compound & symmetry & case & functional & third-order force as a percentage of the second-order force for classical thermal displacements & percentage of the inverse lifetime of heat-carrying phonons due to four-phonon collisions & coherence contribution to lattice thermal conductivity in percent \\
\hline
monoclinic NiSrP2O7 & P2_1/c & temperature: 300 K & r2SCAN+U & 14 & 9 & 15 \\
triclinic ordered BaSe1.5S0.5 & P1 & temperature: 300 K & r2SCAN+rVV10 & 26 & 10 & 6 \\
orthorhombic Pd2Ta & Immm & temperature: 300 K & r2SCAN & 15 & 8 & 1 \\
monoclinic B3AsO6 & C2 & temperature: 300 K & r2SCAN & 12 & 27 & 12 \\
cubic Pd2La2O7 & Fd-3m & temperature: 600 K & r2SCAN & 19 & 17 & 14 \\
monoclinic MnCu2GeTe2S2 & C2 & temperature: 300 K & r2SCAN & 22 & 13 & 2 \\
monoclinic FeI2 (ferrous iodide) & C2/m & temperature: 300 K & r2SCAN+U+rVV10 & 23 & 8 & 4 \\
monoclinic Sm2MoO6 (samarium oxymolybdate) & C2/c & temperature: 600 K & r2SCAN & 20 & 9 & 39 \\
trigonal Yb3P6O6N8 & P-3 & temperature: 600 K & r2SCAN & 18 & 17 & 54 \\
corundum-type Nb2Mg4O9 & - & temperature: 600 K & r2SCAN & 21 & 11 & 23 \\
cubic WTa & Fd-3m & temperature: 600 K & r2SCAN & 11 & 19 & 0.00 \\
Be3Mn4Si3O12Se & P-43n & at 600 K & r2SCAN+U & 21 & 10 & 15 \\
V4Co5Sb5 & I-4 & at 600 K & r2SCAN & 18 & 5 & 4 \\
Al2Ge2O7 & C2/c & at 300 K & r2SCAN & 14 & 11 & 5 \\
hexagonal GaNiDy3Se7 & P6_3 & temperature: 600 K & r2SCAN & 25 & 12 & 36 \\
tetragonal InPt2Zr2Sb & I-42d & temperature: 600 K & r2SCAN & 19 & 9 & 6 \\